First-principles data

At the PBEsol level, GaAl5As5Sb [P3m1] shows an elastic stiffness constant C33 of 133.4 GPa, an elastic stiffness constant C44 of 32.89 GPa, a ν_VRH of 0.267, an empirical Vickers hardness estimate of 5.599 GPa, a longitudinal wave velocity of the polycrystalline aggregate of 5.348 km s⁻¹ and a shear sound speed (polycrystalline) of 3.016 km s⁻¹.
At the HSE06 level, Ag5Cu3 [P4/mmm] (-1.5% uniaxial strain along [110]) shows an electronic density of states near the Fermi level (within about 0.2 eV) of 0.222 states/eV per atom, a strain energy per atom of 0.969 meV per atom and a uniaxial stress σ (positive in tension) of -1.119 GPa.
According to HSE12s, AlNSc2 [P63/mmc] has a calculated bandgap energy of 0.00 eV.
According to optB88-vdW, CaO4Ru [I41/a] has a magnetization M of 0.00 μB/atom.
According to RPA@r2SCAN, rock-salt HgO has a ΔE (vs. P3221 phase) of 128.9 meV per atom.
According to r2SCAN+D3(BJ), I2Mg2Se [P-3m1] (remark: without LO-TO splitting) has a highest optical phonon frequency at Γ of 316 cm^-1.
According to mBJ, CdPbSSe [P3m1] (same cell size and shape as PbHgSSe) has a calculated bandgap energy of 2.15 eV.
According to PET-OMAD-S (machine-learned potential), CSi2Sn [Fmm2] (ε_biax = +1.5% in the (010) plane) has a cell volume per atom of 18.8 Å^3/atom.
At the PBEsol level, Cd2OTe3Zn2 [C2] shows a Hill shear modulus of 18.54 GPa, an E_VRH of 50.17 GPa, a ν_VRH of 0.353, a longitudinal wave velocity of the polycrystalline aggregate of 3.637 km s⁻¹, a shear sound speed (polycrystalline) of 1.733 km s⁻¹ and a θD from the mean sound velocity of 197.5 K.
According to LDA, Ga3SbAs2 [I-4m2] has a lowest optical phonon frequency at Γ (imaginary shown as negative) of 57.16 cm^-1.
According to PBEsol, Ge3Mg2S3Se2 [R-3m] (remark: doubtful) has an electron effective mass of 0.21 m0.
At the HSE06 level, SnTa2 [I4/mmm] shows an enthalpy of formation of -0.10 eV per atom.
At the HSE06 level, AgH6K2Rh [P-3m1] shows an enthalpy of formation of -0.33 eV per atom.
At the r²SCAN level, AgSrZn [P4/nmm] (same cell size and shape as SrPtZn) shows an electronic density of states near the Fermi level (within about 0.2 eV) of 0.563 states/eV per atom, a direction-averaged Drude plasma frequency of 5.022 eV, a Drude plasma frequency for light polarized in the basal plane of 5.738 eV, a free-carrier plasma energy in the c direction of 3.134 eV, a ρ0λ averaged over transport directions of 14.14 10⁻¹⁶ Ω m² and a bulk resistivity × MFP, basal plane of 11.20 10⁻¹⁶ Ω m².
According to PET-OMAD-S (machine-learned potential), Al2NbPt [P4/mmm] has a bulk elastic modulus of 161 GPa.
According to HSE06, AcGaLi2SSe3 [Cm] has an enthalpy of formation of -1.52 eV per atom.
According to HSE06, La2NiPtZn4 [Amm2] (same cell size and shape as La2PtAuZn4) has a calculated bandgap energy of 0.00 eV.
When Si (Fd-3m) is measured, the electron mobility is 1350 cm²/(V s) (300 K, bulk) and the electron mobility is 1450 cm²/(V s) (intrinsic). When Si (diamond cubic, Fd-3m) is measured, the electron mobility is 1450 cm²/(V s) (approximate). When Si (phase not stated) is measured, the hole mobility is 500 cm²/(V s) (300 K, doping 1e15 cm-3). At the PBEsol on HSE06 bands with spin–orbit coupling level, bct Si [I4/mmm] (remark: doubtful) shows a directionally averaged electron mobility at 300 K of 1391 cm2/V·s, a basal-plane electron mobility at 300 K of 1649 cm2/V·s, a c-axis electron mobility at 300 K of 876.0 cm2/V·s, a longitudinal electron mobility (parallel to stress, 300 K) of 876.0 cm2/V·s, an average electron mobility perpendicular to the stress at 300 K of 1649 cm2/V·s and a hole mobility at 300 K averaged over x, y and z of 803.2 cm2/V·s.
At the PET-OMat-S (machine-learned potential) level, Mg3PbSSe3 [Pmm2] shows a cell volume per atom of 28.7 Å^3/atom.
At the LDA level, KN3 [R-3m] shows a direction-averaged hole mass mh (harmonic mean) of 1.691 m0, an elastic stiffness constant C11 of 28.18 GPa, an elastic stiffness constant C12 of 18.37 GPa, an elastic stiffness constant C13 of 28.91 GPa and an elastic stiffness constant C33 of 74.35 GPa.
According to r²SCAN, CdTe4Zn3 [R3m] (+4.5% uniaxial strain parallel to [11-20]) has a strain energy per atom of 10.03 meV per atom and a uniaxial stress σ (positive in tension) of 2.315 GPa.
According to HISS+SOC, GaSb3Se4Te2 [Cm] has a calculated bandgap energy of 0.76 eV.
According to LDA, Br2ClRb3 [P-3m1] has a calculated bandgap energy of 4.39 eV.
According to PBEsol, LiTiPtAl [F-43m] has a bulk elastic modulus of 147 GPa.
According to PBEsol, Na2La2SeS3 [Cm] has a calculated bandgap energy of 2.33 eV.
At the PBEsol level, Al4AsInPSb3 [Cm] (remark: doubtful) shows a mean electronic dielectric constant ε∞ of 12.07 and a long-wavelength refractive index n∞ averaged over polarisation directions of 3.474.
According to PBEsol, CaNiP2Pd [I-4m2] (remark: without LO-TO splitting) has a highest optical phonon frequency at Γ of 415 cm^-1.
According to RPA@r2SCAN, NbTi5 [P6/mmm] (remark: doubtful: the cell and its end members may not have kept one structure) has an enthalpy of mixing ΔH_mix with respect to pure P6/mmm titanium and P6/mmm niobium of 19.79 meV per atom.
According to HSE06, AlGaInP3 [Cm] has a calculated bandgap energy of 2.22 eV.
According to PBEsol, NbRu6Si4W [I4/mmm] (under 6 GPa pressure) has a unit-cell parameter a of 4.051 Å, a c-axis length of 18.84 Å, a volumetric mass density of 10.69 g/cm³, an average nearest-neighbor distance of 2.505 Å, a shortest W–neighbor distance in the first coordination shell of 2.742 Å and a distance from tungsten to the furthest atom in its first coordination sphere of 3.229 Å.
According to r2SCAN+rVV10+SOC, Cd3HgS2Se2 [R3m] (+3% biaxial strain in (10-10), no Poisson relaxation) has a calculated minimum direct band gap of 0.345 eV.
At the WC level, AlNbTiW [P4mm] (under 2.5 GPa pressure) shows an electronic density of states near the Fermi level (within about 0.2 eV) of 0.560 states/eV per atom and a mean Fermi velocity ⟨vF⟩ of 2.787 10⁵ m/s.